{"compound": "CH3CH2O* on hfac-precovered Ru(0001) (1.3 hfac/nm²)", "system": "1.59 nm² cell, hfac: hexafluoroacetylacetonate", "method": "RPBE//rev-vdW-DF2", "remark": "the same calculation in rev-vdW-DF2 missed its lab check on clean surfaces", "formation energy taking CH4(g), H2O(g) and H2(g) as reference states [eV]": 1.66}
{"compound": "a-In-Zn-O (cation ratio In:Zn = 1:2)", "system": "O atom (bonded to 4 Zn; 3.27 Å from the defect) at interstitial H (charge -1; as a hydroxyl; nearest metals Zn at 2.4 Å, Zn at 2.5 Å, Zn at 2.5 Å, Zn at 2.5 Å and In at 3.1 Å)", "method": "LAK on r2SCAN geometries", "remark": "such values missed their lab check; a learned potential made the glass; it may ionize in a larger cell; metals trap two of the electrons, and in HSE06 such forms are almost never as stable as charge +1; includes a lasting rearrangement of the glass", "¹⁷O quadrupole coupling constant (C_Q) [MHz]": -2.05}
{"compound": "interstitial H near the interface of pseudomorphic In0.5Ga0.5As on InP(001)", "system": "8.9 Å into the In0.5Ga0.5As from interface 1, bonded to 1 As at charge +1, bonded to 1 Ga at charge -1", "method": "r2SCAN meta-GGA", "remark": "one site in one model; the same calculation in HSE06 missed its lab check", "disproportionation energy U_eff for 2 D^q → D^(q+1) + D^(q−1), q = 0 [eV]": -0.57}
{"compound": "wurtzite AlN", "space_group": "P63mc", "system": "Hf on Al's site next to Li on Al's site, charge 0, spin 1/2, about C1 symmetry, nucleus: Al with 4 N at 1.87 to 1.91 Å, 1.91 Å from the atom with the most spin", "method": "r2SCAN on HSE06 geometries", "remark": "the isotropic part lacks core polarization", "isotropic component of the aluminum-27 hyperfine interaction [MHz]": -24.3, "²⁷Al dipolar hyperfine coupling b (A_∥ = a_iso + 2b) [MHz]": 1.05}
{"compound": "a-In-Ga-O (cation ratio In:Ga = 1:5)", "system": "O atom (neighbours Ga at 1.83 Å (which has 4 O), Ga at 1.86 Å (4 O), In at 2.07 Å (5 O)), defect-free, quenched sample 6", "method": "LAK ΔSCF on r2SCAN geometries", "remark": "not checked against measurements; a learned potential made the glass", "O 1s BE shift vs. mean O BE of the defect-free film [eV]": -0.06}
{"compound": "SiO2", "system": "PKA on the Si sublattice, α-quartz structure, bonded to 4 O, 180-atom cell at 0 K, kicked about 3° off [11-20], 56° from pointing at a bonded neighbour, on a line that passes 0.3 Å from the Si atom 4.9 Å ahead, one trajectory after a recoil of 35.7 eV", "method": "PBEsol on r2SCAN geometries", "remark": "not checked against measurements", "E_stored (relaxed defect configuration) [eV]": 6.67}
{"compound": "polar Pca2₁ phase of Hf0.5Zr0.5O2 with 6.25 cat.% Eu and compensating vacancies on 1.56% of O sites", "system": "stress-free, one quasi-random Hf15Zr15Eu2O63 cell, uniform polarization reversal through the tetragonal structure", "method": "r2SCAN+rVV10", "remark": "not checked against measurements; the tetragonal structure is distorted", "polarization switching barrier [meV per formula unit]": 51.8, "energy offset of the reversed-polarization state from the starting state, without dopant migration [meV per formula unit]": 24.4, "spontaneous polarization P_s (half the switched charge along c) [μC cm⁻²]": 48.6}
{"compound": "atomic Cl adsorbed on Ni/Si-terminated NiSi(111) precovered with 1.3 iPr-amd per nm²", "system": "1.54 nm² cell, iPr-amd: N,N'-diisopropylacetamidinate", "method": "r2SCAN+rVV10//rev-vdW-DF2", "remark": "the same calculation in rev-vdW-DF2 missed its lab check on clean surfaces; the clean surface's cell may differ in width", "weakening of adsorption relative to the clean surface (positive if weaker) [eV]": -0.05}
{"compound": "cubic Y2O3", "system": "Ni interstitial defect", "method": "r2SCAN with HSE06 band edges", "remark": "a lower state may be missing; a charge may not be stable; the carriers may be the host's own", "lower end of the stable charge-state range [e]": -2}
{"compound": "otherwise clean (11-20)-oriented InN surface", "system": "reaction CH3* → CH2* + H* (decomposition of an adsorbed fragment; the group's H moves to a surface N atom that is three or more bonds from its site, and its C atom bonds to a surface In atom that is two bonds from its site) at two bonded surface atoms (In-CH3 and N-H), 1.40 nm² cell", "method": "transition-state theory on rev-vdW-DF2//r2SCAN+rVV10", "remark": "r2SCAN+rVV10 missed its lab check on barriers", "log k (base 10, s⁻¹), 400 °C": 4.3, "log k (base 10, s⁻¹), 550 °C": 5.9, "log k (base 10, s⁻¹), 700 °C": 7.0}
{"compound": "TiO2 termination of the clean tetragonal SrTiO3(001) surface", "system": "etch step *OH + *OH → *O + H2O(g) (H2O forming from OH and a neighbouring OH; once the site has reacted with 2 HCl), 1.21 nm² cell", "method": "r2SCAN+rVV10", "remark": "not checked against measurements; the initial surface may have a lower form", "E_rxn to the isolated products [eV]": 2.08, "energy change of the surface reaction up to the adsorbed products, without desorption [eV]": 0.74}
{"compound": "slab of Ge(111) whose top-layer atoms are each capped with one H", "system": "etch step (*Ge)3Ge(OH) + H2O(g) + H2O(g) → (*Ge)2Ge(OH)2 + *GeH + H2O(g) (H2O breaking the Ge-Ge back bond, with a second H2O as the proton's relay), 1.25 nm² cell", "method": "HSE06-D3(BJ)//r2SCAN+rVV10 with a ωB97M-V cluster correction", "remark": "r2SCAN+rVV10 missed its lab check on barriers", "activation barrier relative to the adsorbed reactants [eV]": 2.96, "transition-state energy relative to the separated reactants [eV]": 2.13, "ΔE‡_rev (adsorbed products → TS) [eV]": 1.67}
{"compound": "cubic La2O3", "space_group": "Ia-3", "system": "N interstitial defect, with the pure elements as reservoirs", "method": "HSE06 hybrid DFT", "remark": "a lower state may be missing; not checked against measurements", "formation energy (E_F = E_g/2) [eV]": 3.32, "lowest-formation-energy charge state at midgap [e]": 0.00, "formation energy E_f of the defect with charge +3 for a Fermi level at the top of the valence band [eV]": -1.79, "formation energy E_f of the defect with charge +2 for a Fermi level at the top of the valence band [eV]": -0.78, "formation energy E_f of the defect with charge 0 for a Fermi level at the top of the valence band [eV]": 3.32, "formation energy E_f of the defect with charge -1 for a Fermi level at the top of the valence band [eV]": 5.98}
{"compound": "amorphous multicomponent oxide with In, Ga and Zn cations in a mole ratio of 2:1:2", "system": "O atom (bonded to 1 Ga and 3 Zn; 3.43 Å from the defect) at an O vacancy (charge +2; the missing O was bonded to 1 In, 1 Ga and 2 Zn; nearest metals Ga at 2.1 Å, Zn at 2.4 Å, In at 2.6 Å, Zn at 2.8 Å and In at 3.1 Å)", "method": "r2SCAN meta-GGA", "remark": "not checked against measurements; a learned potential made the glass; includes a lasting rearrangement of the glass; without the cell's charged background, about 0.2 eV higher per unit of positive charge; with the core hole its sign may differ", "initial-state oxygen 1s core-electron binding energy minus its mean value in the film without defects [eV]": 0.15, "initial-state O 1s core-level binding energy shift relative to the same atom in the defect-free structure [eV]": 0.15}
{"compound": "substrate-free ultrathin film of anatase-type TiO2 (parent space group I41/amd, (101) orientation, 6 cation layers)", "system": "2×1 cell, bare, doped with 1 Al for Ti and 1 F for O per 39 Å² cell, dopants in the second cation layer", "method": "PBEsol on r2SCAN+rVV10 geometries", "remark": "not checked against measurements", "solution energy (taking up corundum and HF and giving off rutile TiO2 and H2O) [eV per Al]": -0.269, "ΔE_vac(doped) − ΔE_vac(undoped) with ΔE_vac taken as dopant-side face minus far face [eV]": 0.06}
{"compound": "adsorbate-free Si(111) (2×2) surface with adatoms and rest atoms", "system": "surface Si atom (bonded to 4 Si, and to N of the adsorbate; 0.1 Å above the adsorbate-free surface's top heavy atom) beside intact adsorbed SiMe3(NMe2), coverage 0.65 per nm²", "method": "r2SCAN ΔSCF on r2SCAN+rVV10 geometries", "remark": "its lab check passed, but had no case like this; the real surface's full reconstruction is left out", "Si 2p3/2 BE (vs. E_vac of the adsorbate-free surface, one-point calibration to experiment) [eV]": 105.11, "E_B(Si 2p3/2) − E_B(substrate Si 2p3/2) [eV]": 1.03, "Si 2p3/2 BE shift from the substrate line (initial-state part only) [eV]": 1.10, "relaxation contribution to the Si 2p3/2 chemical shift with respect to the substrate peak [eV]": -0.07}
{"compound": "bilayer of GaSe-type Ga2SSe (Se-Ga-Ga-S from the bottom) on GaSe sliding from AbbA BccB to AbbA CaaC stacking", "system": "sites lettered from the bottom, anions in capitals, strained to a common lattice", "method": "r2SCAN+rVV10", "remark": "not checked against measurements", "lattice constant a [Å]": 3.706, "in-plane biaxial strain of the GaSe layer [%]": -1.19, "biaxial strain of the GaSe-type Ga2SSe (Se-Ga-Ga-S from the bottom) layer [%]": 1.15, "magnitude of the electrostatic potential step across a lone GaSe-type Ga2SSe layer on this lattice [V]": 0.219, "change in the electrostatic potential step (top vacuum minus bottom vacuum) [mV]": 35.6, "switchable 2D polarisation (half the magnitude of the change in vertical dipole per unit area) [pC/m]": 0.157}
{"compound": "GaN", "system": "S–Sn complex (S_N–Sn_Ga), net spin 0 μB at charge +2 and 1 μB at charge +1, in a metastable form at charge +2", "method": "DD-r2SCAN", "remark": "the pair isn't bound at some charges", "trap level E_t − E_v (+2/+1) [eV]": 3.20, "trap depth E_c − E_t (+2/+1) [eV]": 0.50}
{"compound": "subsurface F migration toward the (110) surface of Rh", "system": "1.6 F atoms/nm², from its most stable site up to 2.15 Å deep to that on the surface", "method": "RPBE on rescaled rev-vdW-DF2 geometries", "remark": "not checked against measurements; a host atom moved far off its site; the saddle leads to a state with a displaced host atom", "energy barrier for the entire pathway, neglecting zero-point vibrational energy [eV]": 0.32}
{"compound": "a shorted capacitor of polar (Pca21) Hf0.5Zr0.5O2 (001) between W(110) electrodes", "system": "8 cation planes thick, ordered alloy, bcc W strained to fit the film, abrupt single-domain model, polarization counted from cubic fluorite, with Sc in place of all the outermost cations and 1/2 O removed for each outermost cation at its top interface, polarized toward the top interface, planes counted from the interface that the polarization points away from", "method": "r2SCAN+rVV10", "remark": "not checked against measurements; the film became distorted at an interface", "out-of-plane polar displacement of cations relative to anions in cation layer 2 [Å]": 0.24, "out-of-plane polar displacement of cations relative to anions in cation layer 3 [Å]": 0.26, "out-of-plane polar displacement of cations relative to anions in cation layer 4 [Å]": 0.26, "out-of-plane polar displacement of cations relative to anions in cation layer 5 [Å]": 0.26, "out-of-plane polar displacement of cations relative to anions in cation layer 6 [Å]": 0.25, "out-of-plane polar displacement of cations relative to anions in cation layer 7 [Å]": 0.25}
{"compound": "additional N atom in a-W4N", "system": "in one cell, at the most stable site, with nearby atoms W 2.03, W 2.06, W 2.13, W 2.14, W 2.16 Å away, without zero-point energy", "method": "PBEsol on rescaled r2SCAN geometries", "remark": "not checked against measurements; a learned potential made the glass", "E_sol (most stable site, per atom, vs. N2 gas) [eV]": -1.57}
{"compound": "diamond (C)", "system": "substitutional Ga atom, charge 0, spin 1/2, about C3v symmetry, nucleus: C with 4 C at 1.49 to 1.56 Å, 1.49 Å from the atom with the most spin, mean of 3 alike", "method": "DD-PBE0 on HSE06 geometries", "isotropic ¹³C hyperfine coupling constant [MHz]": -10.6, "b(¹³C) (where A∥ = a + 2b) [MHz]": 2.93, "Voronoi spin population of the atom [electrons]": 0.013}
{"compound": "Ca-Zr co-doped wurtzite Al0.75Sc0.25N with 8.33% Ca and 8.33% Zr on the cation sites", "system": "stress-free, one quasi-random Al28Sc12Zr4Ca4N48 cell, uniform polarization reversal through the layered hexagonal structure", "method": "DFT-LDA", "remark": "not checked against measurements", "polarization switching barrier [meV per formula unit]": 41.9, "energy offset of the reversed-polarization state from the starting state, without dopant migration [meV per formula unit]": 7.9, "spontaneous polarization P_s (half the switched charge along c) [μC cm⁻²]": 97.4}
{"compound": "the reaction Ti(N(CH3)2)Cl* → Ti(N(CH3)2)* + Cl* on Si/Ti-terminated Ti5Si3(0001)", "method": "RPBE//rev-vdW-DF2", "remark": "this method puts whole depositions too far uphill; the program warned about an electronic state", "energy change of the surface reaction, each species adsorbed on its own [eV]": -0.14}
{"compound": "NH2/NH-terminated β-Si3N4(0001) (6.0 and 6.0 nm⁻², respectively)", "system": "reaction N-SiI3* + NH3 → N-SiI2(NH2)* + HI (co-reactant's ligand exchange; following N-H* + SiI4 → N-SiI3* + HI; the grafted Si is bonded to one NH of the surface), 1.50 nm² cell", "method": "transition-state theory on HSE06-D3(BJ)//r2SCAN+rVV10 with a ωB97M-V cluster correction", "remark": "r2SCAN+rVV10 missed its lab check on barriers", "log10(k/s⁻¹) from the adsorbed state at 300 °C": 8.4, "log10(k/s⁻¹) from the adsorbed state at 400 °C": 9.1}
{"compound": "GaP", "system": "N–vacancy complex (N_P–V_Ga), charge -1, spin 1, about C3v symmetry", "method": "r2SCAN on HSE06 geometries", "total net spin on gallium atoms [electrons]": 0.15, "total net spin on nitrogen atoms [electrons]": 0.01, "total net spin on phosphorus atoms [electrons]": 1.84}
{"compound": "interstitial Cl atom in the subsurface layers of the Co/Si-terminated CoSi2(110) slab", "system": "1.2 Cl atoms/nm², most stable site 2.15 to 4.3 Å deep", "method": "RPBE on rescaled rev-vdW-DF2 geometries", "remark": "the same calculation in rev-vdW-DF2 missed its lab check on pure metals; metastable, as a structure with a displaced host atom lies over 1 eV lower", "ΔE_abs = E(host + Cl) + ½ E(H2, gas) − E(host) − E(HCl, gas) [eV]": 5.24, "relative energy (on-surface chlorine taken as zero) [eV]": 5.90}
{"compound": "AuAl2", "space_group": "Fm-3m", "method": "r2SCAN meta-GGA", "remark": "not checked against measurements", "area-normalized bulk ballistic conductance G_bal/A along [1-10] at 300 K [×10¹⁵ S/m²]": 0.712}
{"compound": "a-In-Ga-O (cation ratio In:Ga = 1:2)", "system": "Ga atom (bonded to 4 O; 2.88 Å from the defect) at interstitial H (charge +1; as a hydroxyl; nearest metals Ga at 2.4 Å, Ga at 2.5 Å, In at 2.6 Å, Ga at 2.9 Å and In at 3.3 Å)", "method": "HSE06 on r2SCAN geometries", "remark": "such values missed their lab check; a learned potential made the glass; includes a lasting rearrangement of the glass", "⁷¹Ga C_Q [MHz]": 18.3}
{"compound": "aqueous cleavage of the Si-N bond of the silicon oxynitride cluster model Si(OSiH3)(NH2)2-NHSiH3 by F⁻ with NH4⁺", "system": "3 further explicit waters, etchant at 1 mol/L, its parts already together, associative path", "method": "LC-ωPBE-D3(BJ)/SMD//B3LYP-D4", "remark": "this method missed its lab check", "Gibbs free energy of the product complex relative to the separated reactants at 25 °C [kJ mol⁻¹]": -34.9}
{"compound": "amorphous In-Ga-Zn oxide (In:Ga:Zn = 3:2:1)", "system": "O atom (neighbours Zn at 1.86 Å (which has 4 O), In at 2.07 Å (5 O), In at 2.09 Å (5 O); 1.98 Å from the defect) at an O vacancy (charge +2; the missing O was bonded to 2 In, 1 Ga and 1 Zn; nearest metals In at 2.5 Å, Zn at 2.5 Å, In at 2.6 Å, Ga at 3.1 Å and Ga at 3.1 Å), 1 eV broadening, energy scale calibrated to ZnO's measured peak", "method": "r2SCAN with a full core hole", "remark": "such values missed their lab check; a learned potential made the glass", "onset energy of the oxygen K-edge NEXAFS spectrum at the 0.25 Mb level [eV]": 531.81, "centroid energy of the O K-edge absorption spectrum between 528 and 548 eV [eV]": 538.33, "position of the 1st of 3 absorption peaks at the O K edge [eV]": 534.0, "position of the 2nd of 3 oxygen K-edge absorption peaks [eV]": 536.6, "energy of the 3rd of 3 peaks in the O K-edge XAS spectrum [eV]": 543.1}
{"compound": "reaction Ti(C6H6)2* → Ti(cyclo[CCHCHCHCHCH])(C6H6)* + H* on Si-terminated C54-TiSi2(111) precovered with 1.7 C6H6 per nm²", "system": "1.82 nm² cell", "method": "rev-vdW-DF2", "remark": "the barrier may be too low, as DFT didn't follow the whole path", "TS C···H distance (bond cleavage) [Å]": 1.37, "transition-state imaginary-mode wavenumber with immobile slab atoms, sign dropped [cm⁻¹]": 315, "Q_ads^TS (Bader, net) [e]": -0.33, "ΔZPE‡ (forward) [eV]": -0.15}